Within r2SCAN+rVV10//rev-vdW-DF2, the H-transfer step from adsorbed AlH3Cl to the Ru(0001) surface, AlH3Cl* → AlH2Cl* + H* (remark: this method puts whole depositions too far uphill) is found to have a reaction energy with each species adsorbed separately of 0.01 eV.
the reaction Mo(C6H6)* + O* → Mo(cyclo[CCHCHCHCHCH])* + OH* on Mo(110) was studied in optB88-vdW//rev-vdW-DF2 (remark: this method puts whole depositions too far uphill), where its reaction energy with each species adsorbed separately equals 0.75 eV.
the reaction Ti(Cp)* → Ti(cyclo[CCHCHCHCH])* + H* on Al-terminated γ-TiAl(110) was studied in optB88-vdW//rev-vdW-DF2 (remark: this method puts whole depositions too far uphill), where its reaction energy with each species adsorbed separately equals 0.29 eV.
The reaction Hf-O + H2 → Hf-H + H-O of one molecule with one Hf-O bond in HfO2 glass (at one representative 2.17 Å Hf–O bond, attacked Hf coordinated by 7 O, leaving O by 4 Hf at 101°, 106° and 130° to that bond) was studied in PBE0-D3(BJ) on r2SCAN+rVV10 geometries (remark: the same calculation in r2SCAN+rVV10 missed its lab check on reaction energies; a learned potential made the glass; other bonds change too; the search is unsure in glasses with a metal; the attacked bond doesn't fully break), where its E(product) − E(empty glass) − E(free molecule) equals 1.89 eV.
Rh(acac)2 → Rh(CH3C(O)CHC(CH2)O)(acac) + H (all species adsorbed on Rh(211)) (acac: acetylacetonate) was studied in optB88-vdW//rev-vdW-DF2 (remark: this method puts whole depositions too far uphill), where its reaction energy with each species adsorbed separately equals -0.36 eV.
Within RPBE//rev-vdW-DF2, SiF* dissociation to F* + Si* over Si-terminated TaSi2(10-12) (remark: not checked against measurements) is found to have a reaction energy with each species adsorbed separately of 0.13 eV.
Within rev-vdW-DF2//r2SCAN+rVV10, the etch step (*O)SiCl3 + HCl(g) + H2O(g) → *OH + H2O(g) + SiCl4(g) (HCl breaking the last Si-O back bond, with H2O as the proton's relay; once the site has reacted with 2 HCl) on amorphous SiO2 slab terminated with OH at an areal density of 4.1 nm⁻² (reacting Si: initial d(Si-O) = 1.61 Å, d(Si-Cl) = 2.01, 2.03, 2.04 Å, 1.61 Å bond broken, 1.45 nm² supercell) (remark: not checked against measurements; one patch of a glass that a learned potential made; one site of one small amorphous model; the surface is metastable, as it has a lower form) is found to have a ΣE(isolated products) − ΣE(isolated reactants) of 0.20 eV, an energy of reaction from infinitely separated reactants to surface-bound products prior to desorption of -0.37 eV and a ΔE for desorbing both volatile reaction products of 0.57 eV.
Within optB88-vdW//rev-vdW-DF2, the reaction (Cp)* → cyclo[CCHCHCHCH]* + H* on Si-terminated tetragonal MoSi2(112) (remark: not checked against measurements; the surface itself rearranges) is found to have a reaction energy with each species adsorbed separately of -0.03 eV.
Within HSE06-D3(BJ)//r2SCAN+rVV10, the reaction SH* → S* + H* (decomposition of an adsorbed fragment; the group's H moves to a surface Si atom that is two bonds from its site, and its S atom bonds to a surface Si atom that is two bonds from its site) at the two atoms of one dimer (Si-SH and Si-H) on otherwise clean silicon (001)-(2×1) surface (in-plane supercell area 2.36 nm²) (remark: not checked against measurements; its electronic state is in doubt) is found to have a ΔrE of -0.26 eV and a ΔEr (product at best site found) of -0.47 eV.